DFT results

Formula	Case	Functional	Remark	Result
gaseous ZnH(vinyl)	name: hydrido(vinyl)zinc	CCSD(T)//ωB97X-D3(BJ)	not checked against measurements; more diffuse functions might bind the anion more; the ion is at best metastable	adiabatic electron affinity -0.36 eV; anion vertical detachment energy 0.22 eV
gaseous CdO	name: cadmium monoxide	B2GP-PLYP-D3(BJ)//ωB97X-D3(BJ)	not checked against measurements; the neutral has a lower form	adiabatic electron affinity 2.04 eV
gaseous CuCl(thf)	name: chloro(tetrahydrofuran)copper	r2SCAN-D4//ωB97X-D3(BJ)	not checked against measurements	adiabatic electron affinity (the anion is in loosely held pieces) 0.30 eV; anion vertical detachment energy (the anion is in loosely held pieces) 1.99 eV
gaseous OsMe	name: methylosmium	B2GP-PLYP-D3(BJ)//ωB97X-D3(BJ)	not checked against measurements; a ground state's spin is unsure; spin-contaminated	adiabatic electron affinity 0.95 eV; anion vertical detachment energy 1.00 eV
gaseous mmp	name: 1-methoxy-2-methyl-2-propoxyl radical	ωB97M-V//ωB97X-D3(BJ)	-	adiabatic electron affinity 1.93 eV
gaseous InMe(PH3)	name: methyl(phosphine)indium	CCSD(T)//ωB97X-D3(BJ)	not checked against measurements; more diffuse functions might bind the anion more	adiabatic electron affinity 0.06 eV; anion vertical detachment energy 0.13 eV
gaseous BiI	name: bismuth monoiodide	ωB97M-V//ωB97X-D3(BJ)	not checked against measurements; a ground state's spin is unsure	adiabatic electron affinity 1.84 eV
gaseous Nb(SH)	name: (sulfanyl)niobium	PBE0-D3(BJ)//ωB97X-D3(BJ)	not checked against measurements; a ground state's spin is unsure	adiabatic electron affinity 0.73 eV; anion vertical detachment energy 0.76 eV
gaseous ZnEt(SiMe3)	name: ethyl(trimethylsilyl)zinc	ωB97M-V//ωB97X-D3(BJ)	not checked against measurements; the ion is at best metastable	adiabatic electron affinity -0.24 eV; anion vertical detachment energy 0.33 eV
gaseous ZrH2F	name: fluorodihydridozirconium	PBE0-D3(BJ)//ωB97X-D3(BJ)	not checked against measurements; a ground state's spin is unsure	adiabatic electron affinity 0.82 eV; anion vertical detachment energy 0.95 eV
gaseous CH3Br	name: bromomethane	PBE0-D3(BJ)//ωB97X-D3(BJ)	not checked against measurements	adiabatic electron affinity (the anion is in loosely held pieces) 0.46 eV; anion vertical detachment energy (the anion is in loosely held pieces) 3.41 eV
gaseous SnMe3(OSiH3)	name: trimethyl(siloxo)tin	PBE0-D3(BJ)//ωB97X-D3(BJ)	not checked against measurements; the ion is at best metastable; a dipole-bound anion wouldn't show in this basis	adiabatic electron affinity -0.03 eV